Relaxed structures from a DFT study of Re at the coincidence interface of Cu(111) with Ru(0001)

They can include metastable forms and reference structures, such as a clean host or a free molecule. Learned potentials proposed many of the starting structures, and made any amorphous part.

A periodic cell (Cu90ReRu48), relaxed in r2SCAN with the first 25 atoms held:
139
Lattice="8.8487 2.1895 0 -6.3205 6.5684 0 0 0 23.3596" pbc="T T T"
Ru 1.865 1.82 19.224
Ru -0.64 2.51 19.224
Ru 6.286 2.876 19.211
Ru 3.736 3.631 19.201
Ru 1.248 4.398 19.211
Ru -1.245 5.075 19.206
Ru 5.706 5.415 19.201
Ru -3.764 5.81 19.211
Ru 3.176 6.228 19.201
Ru -6.305 6.564 19.224
Ru 0.625 6.946 19.206
Ru -1.931 7.631 19.206
Cu 0.414 1.442 21.442
Cu 3.009 1.428 21.478
Cu 5.542 1.465 21.459
Cu 1.751 3.516 21.503
Cu -0.872 3.696 21.478
Cu 6.797 3.752 21.503
Cu 0.398 5.747 21.459
Cu -4.779 5.815 21.503
Cu -2.171 5.871 21.459
Cu 1.633 7.959 21.478
Cu 4.341 3.645 21.597
Cu -3.459 3.742 21.597
Cu 2.886 5.696 21.597
Cu 1.697 0.711 0.176
Cu -2.107 2.898 0.223
Cu 0.407 2.871 0.176
Cu 2.977 2.876 0.22
Cu 5.536 2.87 0.228
Cu 8.032 2.864 0.175
Cu 1.658 5.027 0.234
Cu -3.38 5.119 0.238
Cu -0.863 5.076 0.19
Cu 0.436 7.229 0.189
Cu 2.946 7.242 0.22
Cu -2.078 7.278 0.192
Cu 4.221 5.069 0.281
Cu -0.821 2.115 2.258
Cu 1.702 2.134 2.259
Cu 4.246 2.135 2.272
Cu 6.783 2.114 2.261
Cu -2.092 4.321 2.275
Cu 0.423 4.304 2.267
Cu 2.964 4.312 2.295
Cu 5.507 4.311 2.292
Cu -5.861 6.508 2.258
Cu -3.343 6.532 2.272
Cu -0.817 6.504 2.255
Cu 1.713 6.495 2.269
Cu 4.24 6.515 2.297
Cu 0.467 1.372 4.33
Cu 2.989 1.39 4.334
Cu 5.522 1.372 4.314
Cu -3.328 3.562 4.348
Cu -0.809 3.551 4.33
Cu 1.714 3.565 4.338
Cu 4.252 3.568 4.345
Cu 6.788 3.554 4.333
Cu 0.463 5.749 4.315
Cu -4.582 5.765 4.339
Cu -2.065 5.756 4.324
Cu 2.994 5.756 4.344
Cu 1.74 7.942 4.318
Cu 1.755 0.634 6.41
Cu -2.053 2.793 6.407
Cu 0.47 2.802 6.406
Cu 2.991 2.83 6.405
Cu 5.526 2.81 6.383
Cu 8.073 2.807 6.395
Cu -3.3 4.999 6.402
Cu -0.784 4.987 6.367
Cu 1.742 5.01 6.39
Cu 4.27 5.007 6.415
Cu -2.05 7.195 6.374
Cu 0.489 7.193 6.354
Cu 3.031 7.204 6.391
Cu 4.242 2.064 8.427
Cu 6.793 2.055 8.412
Cu 0.507 4.249 8.44
Cu -0.756 6.425 8.374
Cu 1.793 6.48 8.411
Cu -0.779 2.03 8.489
Cu 1.747 2.071 8.5
Cu -2.02 4.206 8.46
Cu 5.528 4.238 8.483
Cu 3.009 4.284 8.481
Cu -3.275 6.429 8.459
Cu 4.323 6.441 8.492
Cu -5.801 6.455 8.472
Cu 0.593 5.776 10.417
Cu -0.862 7.824 10.409
Cu 2.989 1.217 10.543
Cu 6.732 3.415 10.531
Cu -0.627 3.493 10.522
Cu 4.217 3.45 10.537
Cu -1.894 5.613 10.463
Cu -4.542 5.698 10.544
Cu 1.71 7.977 10.486
Cu 0.491 1.33 10.589
Cu 1.821 3.541 10.561
Cu 3.028 5.806 10.566
Re -3.234 3.449 10.766
Ru 1.467 0.375 12.818
Ru -1.02 1.061 12.823
Ru 3.376 2.204 12.821
Ru 0.801 2.899 12.814
Ru -1.682 3.673 12.797
Ru 5.283 3.984 12.783
Ru 2.712 4.694 12.837
Ru 0.181 5.446 12.84
Ru -2.354 6.238 12.829
Ru 4.565 6.589 12.782
Ru 2.102 7.255 12.846
Ru -0.398 8.032 12.836
Ru 4.417 1.094 14.919
Ru 1.888 1.815 14.945
Ru 6.316 2.914 14.944
Ru 3.791 3.645 14.946
Ru 1.251 4.364 14.937
Ru -1.288 5.098 14.931
Ru 0.625 6.918 14.925
Ru 2.526 8.739 14.948
Ru -0.646 2.541 14.952
Ru 5.674 5.457 14.954
Ru -3.805 5.823 14.954
Ru 3.156 6.181 14.97
Ru 3.362 2.173 17.093
Ru 0.832 2.909 17.095
Ru 7.785 3.262 17.113
Ru -1.692 3.631 17.103
Ru 5.255 3.99 17.12
Ru 2.726 4.732 17.127
Ru 0.198 5.464 17.075
Ru -2.316 6.19 17.091
Ru 4.638 6.551 17.117
Ru -4.848 6.919 17.101
Ru 2.097 7.285 17.101
Ru -0.433 8.006 17.074

A periodic cell (Cu90ReRu48), relaxed in r2SCAN with the first 25 atoms held:
139
Lattice="8.8487 2.1895 0 -6.3205 6.5684 0 0 0 23.3596" pbc="T T T"
Ru 1.865 1.82 19.224
Ru -0.64 2.51 19.224
Ru 6.286 2.876 19.211
Ru 3.736 3.631 19.201
Ru 1.248 4.398 19.211
Ru -1.245 5.075 19.206
Ru 5.706 5.415 19.201
Ru -3.764 5.81 19.211
Ru 3.176 6.228 19.201
Ru -6.305 6.564 19.224
Ru 0.625 6.946 19.206
Ru -1.931 7.631 19.206
Cu 0.414 1.442 21.442
Cu 3.009 1.428 21.478
Cu 5.542 1.465 21.459
Cu 1.751 3.516 21.503
Cu -0.872 3.696 21.478
Cu 6.797 3.752 21.503
Cu 0.398 5.747 21.459
Cu -4.779 5.815 21.503
Cu -2.171 5.871 21.459
Cu 1.633 7.959 21.478
Cu 4.341 3.645 21.597
Cu -3.459 3.742 21.597
Cu 2.886 5.696 21.597
Cu 1.722 0.736 0.174
Cu -2.08 2.923 0.22
Cu 0.433 2.896 0.177
Cu 3.001 2.901 0.221
Cu 5.563 2.895 0.227
Cu 8.058 2.889 0.171
Cu -3.354 5.141 0.234
Cu -0.838 5.102 0.192
Cu 1.683 5.052 0.237
Cu -2.053 7.301 0.186
Cu 0.46 7.253 0.19
Cu 2.97 7.264 0.223
Cu 4.245 5.093 0.277
Cu -0.771 2.162 2.257
Cu 1.752 2.183 2.26
Cu 4.297 2.178 2.266
Cu 6.836 2.161 2.256
Cu -2.043 4.366 2.275
Cu 0.471 4.352 2.271
Cu 3.013 4.36 2.294
Cu 5.555 4.359 2.287
Cu 1.758 6.541 2.275
Cu -5.813 6.555 2.256
Cu -3.294 6.576 2.265
Cu -0.77 6.551 2.257
Cu 4.288 6.56 2.295
Cu 0.54 1.445 4.328
Cu 5.6 1.443 4.309
Cu 3.062 1.454 4.325
Cu -3.259 3.629 4.346
Cu -0.737 3.62 4.333
Cu 1.785 3.637 4.34
Cu 4.323 3.633 4.334
Cu 6.861 3.625 4.324
Cu -4.513 5.832 4.333
Cu -1.996 5.822 4.322
Cu 0.528 5.818 4.325
Cu 3.061 5.825 4.346
Cu 1.814 8.013 4.319
Cu -0.671 0.717 6.388
Cu 1.851 0.721 6.403
Cu -1.958 2.883 6.403
Cu 0.566 2.902 6.411
Cu 3.086 2.914 6.39
Cu 5.628 2.901 6.368
Cu -3.214 5.084 6.4
Cu -0.698 5.077 6.38
Cu 1.828 5.1 6.402
Cu 4.357 5.09 6.403
Cu -1.95 7.283 6.36
Cu 0.59 7.289 6.36
Cu 3.121 7.293 6.395
Cu 4.378 2.18 8.394
Cu 6.936 2.193 8.402
Cu -3.153 6.529 8.45
Cu -0.623 6.546 8.378
Cu 1.906 6.587 8.433
Cu -0.655 2.163 8.492
Cu 1.866 2.187 8.476
Cu -1.91 4.317 8.458
Cu 5.635 4.345 8.457
Cu 0.608 4.37 8.476
Cu 3.114 4.379 8.473
Cu 4.416 6.547 8.484
Cu -5.668 6.561 8.488
Cu 5.656 1.452 10.374
Cu -1.738 5.761 10.446
Cu 3.193 1.394 10.467
Cu 4.335 3.588 10.531
Cu 6.857 3.642 10.528
Cu 0.739 5.922 10.469
Cu 1.86 8.132 10.497
Cu 0.614 1.474 10.572
Cu -3.121 3.549 10.566
Cu -0.545 3.641 10.571
Cu 1.909 3.636 10.569
Cu 3.173 5.852 10.567
Re -4.329 5.793 10.725
Ru 1.405 0.385 12.781
Ru 3.362 2.209 12.833
Ru 0.806 2.891 12.821
Ru 7.792 3.247 12.834
Ru -1.71 3.616 12.841
Ru 5.28 4.006 12.834
Ru 2.709 4.683 12.834
Ru 0.139 5.423 12.823
Ru -2.366 6.209 12.809
Ru 4.591 6.504 12.77
Ru 2.082 7.228 12.828
Ru -0.424 7.997 12.836
Ru 6.304 2.895 14.934
Ru 1.244 4.359 14.939
Ru -1.298 5.087 14.925
Ru -3.816 5.811 14.948
Ru 0.613 6.905 14.918
Ru -1.922 7.645 14.909
Ru 2.518 8.723 14.949
Ru 1.878 1.813 14.965
Ru -0.65 2.528 14.953
Ru 3.779 3.638 14.955
Ru 5.667 5.447 14.98
Ru 3.153 6.178 14.956
Ru 3.36 2.167 17.109
Ru 0.827 2.906 17.1
Ru 7.78 3.256 17.103
Ru -1.692 3.628 17.109
Ru 5.251 3.982 17.115
Ru 2.722 4.731 17.113
Ru 0.192 5.461 17.069
Ru -2.322 6.186 17.083
Ru 4.634 6.549 17.121
Ru -4.851 6.913 17.102
Ru 2.093 7.278 17.113
Ru -0.438 7.999 17.072

A periodic cell (Cu90ReRu48), relaxed in r2SCAN with the first 25 atoms held:
139
Lattice="8.8487 2.1895 0 -6.3205 6.5684 0 0 0 23.3596" pbc="T T T"
Ru 1.865 1.82 19.224
Ru -0.64 2.51 19.224
Ru 6.286 2.876 19.211
Ru 3.736 3.631 19.201
Ru 1.248 4.398 19.211
Ru -1.245 5.075 19.206
Ru 5.706 5.415 19.201
Ru -3.764 5.81 19.211
Ru 3.176 6.228 19.201
Ru -6.305 6.564 19.224
Ru 0.625 6.946 19.206
Ru -1.931 7.631 19.206
Cu 0.414 1.442 21.442
Cu 3.009 1.428 21.478
Cu 5.542 1.465 21.459
Cu 1.751 3.516 21.503
Cu -0.872 3.696 21.478
Cu 6.797 3.752 21.503
Cu 0.398 5.747 21.459
Cu -4.779 5.815 21.503
Cu -2.171 5.871 21.459
Cu 1.633 7.959 21.478
Cu 4.341 3.645 21.597
Cu -3.459 3.742 21.597
Cu 2.886 5.696 21.597
Cu 1.683 0.736 0.175
Cu -2.119 2.923 0.219
Cu 0.394 2.896 0.175
Cu 2.964 2.9 0.219
Cu 5.524 2.894 0.232
Cu 8.017 2.889 0.175
Cu -3.394 5.143 0.231
Cu -0.877 5.101 0.188
Cu 1.645 5.053 0.232
Cu -2.092 7.303 0.189
Cu 0.422 7.254 0.188
Cu 2.93 7.267 0.219
Cu 4.208 5.093 0.279
Cu -0.849 2.162 2.256
Cu 1.675 2.182 2.256
Cu 4.219 2.179 2.271
Cu 6.757 2.159 2.265
Cu -2.118 4.368 2.271
Cu 0.396 4.354 2.265
Cu 2.938 4.358 2.289
Cu 5.483 4.358 2.288
Cu 1.684 6.543 2.271
Cu -5.891 6.556 2.256
Cu -3.37 6.576 2.265
Cu -0.845 6.552 2.253
Cu 4.211 6.564 2.289
Cu 0.423 1.446 4.325
Cu 5.482 1.442 4.319
Cu 2.947 1.457 4.325
Cu -3.37 3.633 4.335
Cu -0.848 3.624 4.326
Cu 1.675 3.635 4.332
Cu 4.215 3.636 4.335
Cu 6.749 3.623 4.332
Cu -4.627 5.835 4.331
Cu -2.104 5.826 4.319
Cu 0.42 5.822 4.319
Cu 2.953 5.824 4.335
Cu 1.7 8.012 4.325
Cu 1.692 0.726 6.398
Cu -2.106 2.888 6.39
Cu 0.419 2.901 6.399
Cu 2.942 2.918 6.389
Cu 5.477 2.902 6.383
Cu 8.021 2.901 6.398
Cu -3.359 5.09 6.384
Cu -0.839 5.086 6.371
Cu 1.692 5.102 6.384
Cu 4.219 5.094 6.397
Cu -2.106 7.29 6.37
Cu 0.437 7.287 6.37
Cu 2.974 7.29 6.39
Cu 4.186 2.185 8.428
Cu 6.729 2.185 8.428
Cu -2.088 4.331 8.433
Cu 0.448 4.382 8.431
Cu -3.357 6.53 8.428
Cu -0.832 6.556 8.394
Cu 1.721 6.582 8.432
Cu -0.835 2.17 8.484
Cu 1.688 2.18 8.484
Cu 2.959 4.386 8.462
Cu 5.467 4.356 8.462
Cu 4.24 6.541 8.462
Cu -5.882 6.557 8.483
Cu 5.378 1.44 10.437
Cu -2.026 5.744 10.441
Cu 0.475 5.93 10.444
Cu 2.956 1.311 10.512
Cu -0.718 3.706 10.518
Cu 1.754 3.691 10.526
Cu 6.669 3.667 10.526
Cu -4.607 5.743 10.525
Cu 1.577 8.084 10.514
Cu -3.316 3.599 10.569
Cu 4.161 3.62 10.568
Cu 2.973 5.885 10.57
Re 0.426 1.446 10.704
Ru 3.405 2.193 12.826
Ru 0.809 2.904 12.752
Ru 7.806 3.224 12.754
Ru -1.726 3.638 12.827
Ru 5.298 4 12.833
Ru 2.732 4.688 12.832
Ru 4.607 6.565 12.833
Ru -4.822 6.934 12.757
Ru 2.11 7.229 12.825
Ru 0.191 5.414 12.856
Ru -2.34 6.209 12.858
Ru -0.385 8.005 12.854
Ru 1.888 1.812 14.935
Ru -0.641 2.525 14.935
Ru -1.273 5.079 14.926
Ru 0.638 6.911 14.926
Ru -1.903 7.65 14.924
Ru 2.533 8.735 14.934
Ru 6.308 2.898 14.969
Ru 3.782 3.636 14.959
Ru 1.266 4.365 14.972
Ru 5.68 5.443 14.958
Ru -3.793 5.809 14.971
Ru 3.167 6.183 14.961
Ru 3.364 2.168 17.103
Ru 0.834 2.903 17.099
Ru 7.789 3.257 17.098
Ru -1.688 3.626 17.104
Ru 5.256 3.986 17.119
Ru 2.73 4.732 17.119
Ru 0.199 5.462 17.079
Ru -2.312 6.185 17.081
Ru 4.639 6.547 17.12
Ru -4.845 6.915 17.098
Ru 2.102 7.281 17.103
Ru -0.429 7.999 17.082

A periodic cell (Cu90ReRu48), relaxed in r2SCAN with the first 25 atoms held:
139
Lattice="8.8487 2.1895 0 -6.3205 6.5684 0 0 0 23.3596" pbc="T T T"
Ru 1.865 1.82 19.224
Ru -0.64 2.51 19.224
Ru 6.286 2.876 19.211
Ru 3.736 3.631 19.201
Ru 1.248 4.398 19.211
Ru -1.245 5.075 19.206
Ru 5.706 5.415 19.201
Ru -3.764 5.81 19.211
Ru 3.176 6.228 19.201
Ru -6.305 6.564 19.224
Ru 0.625 6.946 19.206
Ru -1.931 7.631 19.206
Cu 0.414 1.442 21.442
Cu 3.009 1.428 21.478
Cu 5.542 1.465 21.459
Cu 1.751 3.516 21.503
Cu -0.872 3.696 21.478
Cu 6.797 3.752 21.503
Cu 0.398 5.747 21.459
Cu -4.779 5.815 21.503
Cu -2.171 5.871 21.459
Cu 1.633 7.959 21.478
Cu 4.341 3.645 21.597
Cu -3.459 3.742 21.597
Cu 2.886 5.696 21.597
Cu 1.685 0.755 0.173
Cu -2.118 2.941 0.218
Cu 0.396 2.915 0.175
Cu 2.965 2.922 0.221
Cu 5.527 2.914 0.231
Cu 8.02 2.909 0.176
Cu -0.875 5.121 0.187
Cu 1.644 5.074 0.232
Cu -3.393 5.162 0.228
Cu -2.091 7.323 0.19
Cu 0.422 7.273 0.191
Cu 2.932 7.285 0.22
Cu 4.21 5.112 0.278
Cu -0.847 2.201 2.258
Cu 1.677 2.218 2.255
Cu 4.223 2.218 2.268
Cu 6.762 2.196 2.263
Cu -2.117 4.404 2.268
Cu 0.398 4.391 2.265
Cu 2.938 4.4 2.289
Cu 5.485 4.394 2.291
Cu -5.888 6.593 2.255
Cu -3.369 6.613 2.263
Cu -0.844 6.589 2.256
Cu 1.686 6.58 2.272
Cu 4.215 6.598 2.29
Cu 0.427 1.499 4.327
Cu 2.953 1.512 4.319
Cu 5.489 1.498 4.314
Cu -3.365 3.684 4.339
Cu -0.847 3.68 4.327
Cu 1.678 3.69 4.328
Cu 4.213 3.693 4.334
Cu 6.753 3.677 4.332
Cu -4.623 5.888 4.331
Cu -2.105 5.879 4.318
Cu 0.424 5.876 4.321
Cu 2.956 5.883 4.342
Cu 1.705 8.067 4.324
Cu 1.702 0.797 6.391
Cu -2.1 2.954 6.395
Cu 0.423 2.974 6.394
Cu 2.941 2.991 6.386
Cu 5.478 2.974 6.377
Cu 8.027 2.971 6.403
Cu -3.356 5.158 6.387
Cu -0.835 5.158 6.372
Cu 1.694 5.177 6.388
Cu 4.219 5.165 6.404
Cu -2.096 7.362 6.359
Cu 0.445 7.362 6.366
Cu 2.978 7.366 6.4
Cu 4.177 2.278 8.414
Cu 6.737 2.28 8.436
Cu -2.076 4.409 8.435
Cu 0.446 4.46 8.437
Cu -3.336 6.624 8.416
Cu -0.82 6.649 8.377
Cu 1.728 6.686 8.45
Cu -0.823 2.253 8.479
Cu 1.688 2.274 8.468
Cu 5.463 4.442 8.466
Cu 2.944 4.476 8.471
Cu -5.855 6.65 8.496
Cu 4.249 6.626 8.468
Cu 5.372 1.571 10.414
Cu -2.014 5.857 10.413
Cu 0.459 5.995 10.427
Cu 2.912 1.431 10.496
Cu -0.708 3.766 10.535
Cu 6.681 3.836 10.525
Cu -4.563 5.853 10.523
Cu 0.458 1.581 10.577
Cu -3.299 3.726 10.566
Cu 4.142 3.715 10.563
Cu 1.729 3.764 10.56
Cu 2.986 5.955 10.577
Re 1.639 8.232 10.666
Ru 7.788 3.244 12.74
Ru 3.409 2.172 12.83
Ru 0.832 2.886 12.826
Ru -1.718 3.598 12.832
Ru 5.28 3.997 12.833
Ru 2.74 4.68 12.843
Ru 0.178 5.383 12.829
Ru -2.35 6.195 12.838
Ru -4.846 6.93 12.81
Ru 2.108 7.195 12.773
Ru -0.382 7.983 12.828
Ru 4.613 6.548 12.853
Ru 1.89 1.8 14.933
Ru 6.328 2.887 14.923
Ru -1.274 5.078 14.915
Ru -3.805 5.811 14.933
Ru 0.64 6.896 14.935
Ru -1.9 7.637 14.929
Ru 2.527 8.725 14.941
Ru -0.637 2.529 14.961
Ru 3.792 3.623 14.958
Ru 1.268 4.354 14.954
Ru 5.681 5.439 14.958
Ru 3.168 6.163 15.003
Ru 3.365 2.162 17.095
Ru 0.837 2.899 17.104
Ru 7.788 3.255 17.097
Ru -1.687 3.624 17.097
Ru 5.26 3.98 17.117
Ru 2.729 4.723 17.124
Ru 0.2 5.454 17.083
Ru -2.314 6.18 17.075
Ru 4.645 6.547 17.125
Ru -4.843 6.911 17.106
Ru 2.102 7.279 17.098
Ru -0.429 7.999 17.083

A periodic cell (Cu90ReRu48), relaxed in r2SCAN with the first 25 atoms held:
139
Lattice="8.8487 2.1895 0 -6.3205 6.5684 0 0 0 23.3596" pbc="T T T"
Ru 1.865 1.82 19.224
Ru -0.64 2.51 19.224
Ru 6.286 2.876 19.211
Ru 3.736 3.631 19.201
Ru 1.248 4.398 19.211
Ru -1.245 5.075 19.206
Ru 5.706 5.415 19.201
Ru -3.764 5.81 19.211
Ru 3.176 6.228 19.201
Ru -6.305 6.564 19.224
Ru 0.625 6.946 19.206
Ru -1.931 7.631 19.206
Cu 0.414 1.442 21.442
Cu 3.009 1.428 21.478
Cu 5.542 1.465 21.459
Cu 1.751 3.516 21.503
Cu -0.872 3.696 21.478
Cu 6.797 3.752 21.503
Cu 0.398 5.747 21.459
Cu -4.779 5.815 21.503
Cu -2.171 5.871 21.459
Cu 1.633 7.959 21.478
Cu 4.341 3.645 21.597
Cu -3.459 3.742 21.597
Cu 2.886 5.696 21.597
Cu 1.677 0.751 0.173
Cu -2.126 2.937 0.218
Cu 0.388 2.909 0.176
Cu 2.957 2.915 0.22
Cu 5.519 2.908 0.235
Cu 8.012 2.903 0.177
Cu -0.883 5.116 0.19
Cu 1.638 5.069 0.232
Cu -3.402 5.157 0.23
Cu -2.098 7.317 0.19
Cu 0.415 7.268 0.19
Cu 2.924 7.281 0.221
Cu 4.202 5.106 0.277
Cu -0.862 2.191 2.257
Cu 1.664 2.208 2.257
Cu 4.208 2.207 2.271
Cu 6.748 2.185 2.267
Cu -2.132 4.395 2.271
Cu 0.385 4.381 2.265
Cu 2.926 4.387 2.29
Cu 5.47 4.385 2.292
Cu -5.901 6.583 2.257
Cu -3.382 6.602 2.264
Cu -0.857 6.58 2.256
Cu 1.671 6.569 2.273
Cu 4.2 6.587 2.291
Cu 0.405 1.487 4.324
Cu 2.931 1.494 4.324
Cu 5.465 1.482 4.32
Cu -3.387 3.671 4.341
Cu -0.868 3.668 4.327
Cu 1.658 3.676 4.332
Cu 4.195 3.675 4.34
Cu 6.73 3.661 4.332
Cu -4.641 5.872 4.333
Cu -2.123 5.865 4.321
Cu 0.402 5.86 4.321
Cu 2.935 5.864 4.342
Cu 1.686 8.05 4.325
Cu 1.671 0.78 6.396
Cu -2.129 2.936 6.394
Cu 5.454 2.946 6.387
Cu 0.389 2.961 6.395
Cu 2.912 2.969 6.39
Cu 7.998 2.953 6.391
Cu -3.378 5.142 6.394
Cu -0.863 5.143 6.38
Cu 4.197 5.143 6.404
Cu 1.667 5.156 6.391
Cu -2.13 7.337 6.373
Cu 0.415 7.338 6.37
Cu 2.956 7.345 6.395
Cu 4.136 2.25 8.417
Cu 6.724 2.246 8.431
Cu -2.114 4.384 8.445
Cu 0.413 4.457 8.444
Cu -0.86 6.634 8.409
Cu 1.711 6.656 8.435
Cu -0.865 2.22 8.475
Cu 1.632 2.267 8.465
Cu 5.439 4.389 8.467
Cu 2.921 4.45 8.472
Cu -5.902 6.631 8.47
Cu -3.387 6.602 8.451
Cu 4.22 6.597 8.465
Cu 5.343 1.594 10.416
Cu 2.827 1.446 10.494
Cu -3.344 3.628 10.549
Cu -0.715 3.699 10.516
Cu -4.676 5.813 10.525
Cu 0.47 6.045 10.45
Cu 1.607 8.196 10.532
Cu 0.395 1.502 10.581
Cu 4.109 3.7 10.568
Cu 6.681 3.73 10.551
Cu 1.696 3.756 10.552
Re -2.065 5.832 10.615
Cu 2.94 5.943 10.573
Ru 3.413 2.178 12.828
Ru 0.836 2.865 12.808
Ru 7.816 3.242 12.808
Ru -1.722 3.615 12.815
Ru 5.292 3.989 12.817
Ru 2.739 4.69 12.827
Ru 0.188 5.391 12.826
Ru 4.616 6.568 12.823
Ru -4.845 6.926 12.817
Ru 2.114 7.237 12.811
Ru -0.385 7.981 12.827
Ru -2.33 6.196 12.886
Ru 1.9 1.8 14.945
Ru -0.636 2.524 14.932
Ru 6.321 2.891 14.926
Ru 3.792 3.628 14.946
Ru 1.267 4.344 14.939
Ru 5.679 5.444 14.945
Ru 3.162 6.171 14.95
Ru 0.636 6.893 14.918
Ru 2.53 8.725 14.928
Ru -1.267 5.069 14.957
Ru -3.804 5.808 14.98
Ru -1.892 7.652 14.967
Ru 3.363 2.169 17.108
Ru 0.836 2.899 17.098
Ru 7.789 3.254 17.092
Ru -1.688 3.617 17.103
Ru 5.26 3.981 17.109
Ru 2.73 4.728 17.113
Ru 0.208 5.455 17.083
Ru -2.312 6.181 17.083
Ru 4.639 6.538 17.124
Ru -4.849 6.915 17.106
Ru 2.102 7.277 17.092
Ru -0.419 7.999 17.084

A periodic cell (Cu90ReRu48), relaxed in r2SCAN with the first 25 atoms held:
139
Lattice="8.8487 2.1895 0 -6.3205 6.5684 0 0 0 23.3596" pbc="T T T"
Ru 1.865 1.82 19.224
Ru -0.64 2.51 19.224
Ru 6.286 2.876 19.211
Ru 3.736 3.631 19.201
Ru 1.248 4.398 19.211
Ru -1.245 5.075 19.206
Ru 5.706 5.415 19.201
Ru -3.764 5.81 19.211
Ru 3.176 6.228 19.201
Ru -6.305 6.564 19.224
Ru 0.625 6.946 19.206
Ru -1.931 7.631 19.206
Cu 0.414 1.442 21.442
Cu 3.009 1.428 21.478
Cu 5.542 1.465 21.459
Cu 1.751 3.516 21.503
Cu -0.872 3.696 21.478
Cu 6.797 3.752 21.503
Cu 0.398 5.747 21.459
Cu -4.779 5.815 21.503
Cu -2.171 5.871 21.459
Cu 1.633 7.959 21.478
Cu 4.341 3.645 21.597
Cu -3.459 3.742 21.597
Cu 2.886 5.696 21.597
Cu 1.681 0.739 0.172
Cu -2.122 2.925 0.22
Cu 0.392 2.899 0.175
Cu 2.962 2.901 0.217
Cu 5.524 2.898 0.229
Cu 8.015 2.892 0.174
Cu -3.396 5.145 0.231
Cu -0.879 5.104 0.188
Cu 1.642 5.056 0.232
Cu -2.094 7.305 0.189
Cu 0.418 7.256 0.189
Cu 2.928 7.268 0.219
Cu 4.204 5.097 0.275
Cu -0.854 2.169 2.255
Cu 1.671 2.187 2.253
Cu 4.221 2.187 2.265
Cu 6.756 2.165 2.262
Cu -2.122 4.373 2.272
Cu 0.391 4.36 2.266
Cu 2.934 4.36 2.287
Cu 5.474 4.365 2.287
Cu 1.68 6.546 2.269
Cu -5.893 6.561 2.252
Cu -3.373 6.582 2.262
Cu -0.85 6.557 2.257
Cu 4.209 6.567 2.289
Cu 0.417 1.453 4.32
Cu 2.946 1.466 4.315
Cu 5.481 1.452 4.317
Cu -3.378 3.64 4.342
Cu -0.858 3.631 4.331
Cu 1.668 3.64 4.332
Cu 4.207 3.641 4.339
Cu 6.737 3.634 4.325
Cu -4.631 5.84 4.326
Cu -2.112 5.835 4.321
Cu 0.416 5.828 4.322
Cu 2.947 5.826 4.332
Cu 1.694 8.018 4.318
Cu 1.698 0.74 6.385
Cu -2.119 2.9 6.397
Cu 0.407 2.913 6.399
Cu 2.934 2.926 6.389
Cu 5.468 2.913 6.388
Cu 8.001 2.917 6.388
Cu -3.366 5.099 6.388
Cu -0.848 5.096 6.376
Cu 1.676 5.101 6.387
Cu 4.207 5.097 6.403
Cu -2.105 7.301 6.366
Cu 0.427 7.296 6.366
Cu 2.963 7.285 6.38
Cu 4.162 2.203 8.431
Cu -2.095 4.337 8.438
Cu -3.336 6.556 8.443
Cu -0.841 6.567 8.392
Cu 1.701 6.569 8.435
Cu -0.868 2.189 8.495
Cu 1.671 2.23 8.487
Cu 6.704 2.182 8.453
Cu 0.421 4.392 8.451
Cu 2.942 4.402 8.478
Cu 5.454 4.353 8.479
Cu 4.253 6.539 8.482
Re -5.881 6.565 8.496
Cu 5.316 1.452 10.444
Cu -2.03 5.734 10.437
Cu 0.461 5.966 10.448
Cu 2.863 1.349 10.526
Cu -0.712 3.665 10.538
Cu 0.405 1.464 10.608
Cu -3.309 3.594 10.579
Cu 4.133 3.632 10.57
Cu 1.721 3.712 10.561
Cu 6.667 3.664 10.568
Cu -4.595 5.764 10.575
Cu 2.957 5.916 10.582
Cu 1.581 8.138 10.562
Ru 1.472 0.365 12.824
Ru 3.4 2.19 12.822
Ru 0.824 2.881 12.817
Ru 7.82 3.247 12.825
Ru -1.719 3.63 12.829
Ru 5.292 4 12.828
Ru 2.743 4.694 12.829
Ru 0.19 5.406 12.838
Ru -2.34 6.215 12.839
Ru 4.61 6.557 12.836
Ru 2.116 7.241 12.84
Ru -0.37 8.001 12.832
Ru 1.898 1.811 14.938
Ru -0.638 2.531 14.94
Ru 6.317 2.898 14.937
Ru 1.265 4.356 14.944
Ru -1.275 5.085 14.923
Ru -3.797 5.816 14.939
Ru 0.637 6.904 14.921
Ru -1.896 7.649 14.921
Ru 2.529 8.731 14.948
Ru 3.792 3.634 14.963
Ru 5.678 5.449 14.958
Ru 3.166 6.174 14.968
Ru 3.365 2.166 17.1
Ru 0.836 2.903 17.097
Ru 7.788 3.258 17.098
Ru -1.687 3.628 17.1
Ru 5.26 3.985 17.117
Ru 2.728 4.73 17.118
Ru 0.199 5.459 17.076
Ru -2.313 6.185 17.08
Ru 4.641 6.549 17.118
Ru -4.843 6.915 17.099
Ru 2.101 7.28 17.101
Ru -0.428 8 17.077
